Simulation summary

| Compound | System | Theory | Remark | Result |
|---|---|---|---|---|
| one niobium atom incorporated on the cobalt sublattice of CoAl at 4.1 Å below the Al/Co-terminated (110) face | - | rev-vdW-DF2 | - | signed vertical distance of Nb above the clean slab's top atoms -3.95 Å; distance of Nb from the ideal lattice position 0.19 Å; distance from the niobium atom to its nearest aluminum neighbor 2.59 Å; distance from the niobium atom to its nearest cobalt neighbor 2.63 Å; Bader net atomic charge Q(Nb) -0.26 e; maximum atomic displacement d_max in the host 0.30 Å |
| F/Si(100)-(2×1) (1 ML, one F per dimer atom) | C atom (in C5H2F6O2; bonded to 3 F and C; C-F 1.33 to 1.36 Å, C-C 1.54 Å) of reacted hexafluoroacetylacetone (enol) (inserted into a surface Si-Si bond), surface coverage 0.85 nm⁻² | r2SCAN ΔSCF on r2SCAN+rVV10 geometries | not checked against measurements; other products may be lower | C 1s core-level shift with respect to the C atom of gaseous hexafluoroacetylacetone that is bonded to 3 F and C and lies 1.34, 1.34, 1.34 and 1.52 Å from its heavy neighbours -1.33 eV; initial-state part of the C 1s shift (relative to C bonded to 3 F and C in gaseous Hhfac, 1.34, 1.34, 1.34 and 1.52 Å from its heavy neighbours) 0.44 eV; final-state (screening) part of the C 1s shift (relative to C bonded to 3 F and C in gaseous Hhfac, 1.34, 1.34, 1.34 and 1.52 Å from its heavy neighbours) -1.77 eV |
| Pca2₁ HfO2 with Mg on 3.12% and Ta on 6.25% of the cation sites | zero stress, single Hf29Ta2MgO64 SQS, lowest-energy unconstrained switching path found, 32 f.u. reversed | HSE06 on r2SCAN+rVV10 geometries | not checked against measurements | polarization switching barrier 65.6 meV per formula unit |
| 2H-aluminium nitride | pair made of a N self-interstitial and Zr at the Al position (N_{i}–Zr_{Al}), charge -1, spin 1/2, about C1 symmetry, nucleus: Zr with 5 N at 2.04 to 2.13 Å, part of the defect, 2.04 Å from the atom with the most spin | r2SCAN on HSE06 geometries | this charge is never the stable one; the isotropic part is numerically unsure by about 3 MHz; the isotropic part lacks core polarization; in a test radical the isotropic part was over 25% off the all-electron value | a_iso(⁹¹Zr) 19.3 MHz |
| aqueous cleavage of the Si-C bond of Si(OH)3-C2H5 (a cluster model of a low-k film, as made or after a plasma) by acid hydrolysis with H3O⁺ | 3 additional explicit water molecules, 1 M etchant, dissociative pathway | ωB97M-V/C-PCM//B3LYP-D4 | this method missed its lab check; no saddle was found, so a constrained structure stands in for it; probably too high, as the hydronium must stay beside the bond | ΔG(separated reactants → transition state 2) for forming the Si–O bond at 25 °C 136.6 kJ mol⁻¹ |
| h-boron nitride | pair made of C at the B position and Be at the B position (C_{B}–Be_{B}), at the experimental lattice constant, q = -1, point group Cs | HSE06 | - | mean separation of the defect's carbon atom from 2 neighbouring nitrogen atoms 1.384 Å |
| monoclinic-phase ZrO2(-111) without adsorbates | recoil ejection of O from the surface, θ = 50° from the outward normal, φ random over open azimuths, highest atom O with 2 O-Zr surface bonds, E_R = 16.78 eV, 1.33 nm² cell, T = 0 K, one trajectory | r2SCAN molecular dynamics | - | kinetic energy of O along the surface normal at t = 5.82 fs 6.33 eV; kinetic energy of O along the surface normal at t = 12.09 fs 4.87 eV; kinetic energy of O along the surface normal at t = 18.98 fs 3.09 eV; kinetic energy of O along the surface normal at t = 28.28 fs 1.84 eV; kinetic energy of O along the surface normal at t = 40.44 fs 1.21 eV; kinetic energy of O along the surface normal at t = 54.45 fs 0.98 eV |
| As-substituted 2H-MoS2 (P63/mmc, 1.56% of S replaced, N_As = 5.8×10²⁰ cm⁻³) | layered crystal in bulk form, neutral dopant superlattice, r2SCAN+rVV10 cell parameters of the undoped host, SOC excluded | HSE06 on r2SCAN+rVV10 geometries | this method missed its lab check | optical hole mass with E_F shifted rigidly in the undoped host bands to give the same hole count 0.790 m₀; unscreened plasma frequency ħω_p (rigid-band model of the undoped host, same hole density) 1.00 eV |